r2SCAN+rVV10 predicts that the reaction O-H* + ZnMe2 → O-ZnMe* + CH4 (first ligand exchange) on amorphous InGaZnO4 with a surface OH density of 6.9 nm⁻² (cell area 1.16 nm²) (remark: one patch of a glass that a learned potential made) has a saddle-point distance R(H···C) of the bond formed in the reaction of 1.33 Å, a saddle-point distance R(Zn···O) of the bond formed in the reaction of 2.86 Å, a saddle-point distance R(O···H) of the bond broken in the reaction of 1.33 Å, a saddle-point distance R(Zn···C) of the bond broken in the reaction of 2.12 Å and a lower limit of the transition-state imaginary vibrational frequency of 1037 cm-1.
r2SCAN+rVV10 predicts that the reaction N-H* + GaMe3 → N-GaMe2* + CH4 (first ligand exchange) on TiN(111), with a full layer of NH in the places of the next N (0.93 nm² supercell) has a R(H-C) in the transition-state geometry, new bond of 1.34 Å, a R(Ga-N) in the transition-state geometry, new bond of 1.99 Å, a transition-state interatomic distance of the N–H bond broken in the reaction of 1.37 Å, a transition-state interatomic distance of the Ga–C bond broken in the reaction of 2.28 Å and a lower limit of the transition-state imaginary frequency of 1168 cm-1.
r2SCAN+rVV10 predicts that the reaction O-H* + O-AlMe2* → (O)2AlMe* + CH4 (later ligand exchange; following O-H* + AlMe3 → O-AlMe2* + CH4; the grafted Al is bonded to one O and one OH of the surface) on amorphous Ta2O5 with 4.7 OH/nm² (1.27 nm² supercell) (remark: one patch of a glass that a learned potential made) has a R(H-C) in the transition-state geometry, new bond of 1.48 Å, a transition-state interatomic distance of the O–H bond broken in the reaction of 1.21 Å, a transition-state interatomic distance of the Al–C bond broken in the reaction of 2.11 Å and a lower limit of the transition-state imaginary frequency of 1220 cm-1.
r2SCAN+rVV10 predicts that the reaction O-H* + Ga(iPr)3 → O-Ga(iPr)2* + C3H8 (first ligand exchange) on OH-terminated β-Ga2O3(010) with 5.8 terminal OH/nm² plus 5.8 bridging OH/nm² (1.37 nm² supercell) has a R(H-C) in the transition-state geometry, new bond of 1.45 Å, a R(Ga-O) in the transition-state geometry, new bond of 2.03 Å, a transition-state interatomic distance of the O–H bond broken in the reaction of 1.21 Å, a transition-state interatomic distance of the Ga–C bond broken in the reaction of 2.29 Å and a lower limit of the transition-state imaginary frequency of 1234 cm-1.
r2SCAN+rVV10 predicts that the reaction Zn-O-H* + InMe3 → Zn-O-InMe2* + CH4 (next cycle's ligand exchange; following O-H* + ZnMe2 → O-ZnMe* + CH4 and then O-ZnMe* + H2O → O-Zn(OH)* + CH4; the grafted Zn is bonded to one O and one OH of the surface) on hydroxylated α-cristobalite SiO2(101) (single silanols, 4.9 OH/nm²) (cell area 1.63 nm²) has a saddle-point distance R(H···C) of the bond formed in the reaction of 1.48 Å, a saddle-point distance R(In···O) of the bond formed in the reaction of 2.32 Å, a saddle-point distance R(O···H) of the bond broken in the reaction of 1.18 Å, a saddle-point distance R(In···C) of the bond broken in the reaction of 2.44 Å and a lower limit of the transition-state imaginary vibrational frequency of 1064 cm-1.